r2SCAN+U gives Cr₂RbF₆ (C2/m) a formation energy of -3.0 eV/atom. HSE06+D3 predicts that ZnTi₂ (R3̄m) (non-spin-polarized) has a formation energy of 0.0 eV/atom. r2SCAN+rVV10 predicts that RbBa2ThAs3 (Cc) has a formation energy of -1.2 eV/atom. PBE gives ordered Cs₀.₇₅Li₀.₂₅Pb (Cmcm) a formation energy of -0.2 eV/atom.